Computed values

| formula | space group | system | method | result |
|---|---|---|---|---|
| α-WO3 | P4/ncc, tetragonal | conduction electrons | r2SCAN+SOC | Seebeck coefficient α for a doping density of 1e+18/cm³ at room temperature -517 uV/K; Seebeck coefficient α for a doping density of 1e+19/cm³ at room temperature -319 uV/K; Seebeck coefficient α for a doping density of 1e+20/cm³ at room temperature -125 uV/K; Seebeck coefficient α for a doping density of 1e+21/cm³ at room temperature -16 uV/K |
| rhombohedral CaHgO2 | R-3m, rhombohedral | temp. 300 K | DFT-r2SCAN | lattice thermal conductivity along the a axis within a single 100 nm grain 9.5 W/m-K; κL along b in a single 100 nm grain 9.5 W/m-K; intragranular κ_lat along the c axis (grain size 100 nm) 12 W/m-K |
| Pt5InSi | P4/mmm | - | PBEsol+SOC | plasma energy ħω_p along a 4.1 eV; c-axis plasma frequency 3.2 eV |
| monoclinic Se2S | P21, monoclinic | - | r2SCAN and r2SCAN+rVV10 | refractive index for light polarized along the b axis 2.256; refractive index with the optical electric field at polar angle 85° from the z-axis and azimuthal angle 180° from the x-axis 2.617; refractive index with the optical electric field at polar angle 5° from the z-axis and azimuthal angle 0° from the x-axis 3.295 |
| tetragonal HoAgTe2 | P-421m, tetragonal | - | r2SCAN and r2SCAN+rVV10 | ε(0) 17.6 |
| tetragonal Al2GeS | I-42d, tetragonal | - | HSE06+SOC | intrinsic S at 900 K -538 uV/K |
| orthorhombic Zn3V2O8 | Cmce, orthorhombic | Zn 2p photoelectron line, reference: zinc, in space group 194 | DFT-r2SCAN | BE relative to the VBM 1019.48 eV; XPS binding energy shift -2.32 eV; initial-state contribution to the core-level shift -4.24 eV; screening contribution to the core-level shift 1.92 eV |
| hexagonal LaF3 | P63/mmc, hexagonal | - | DFT-r2SCAN | Frohlich constant for electrons 22.3; hole Fröhlich coupling constant 7.18; average longitudinal optical (LO) phonon energy 50 meV |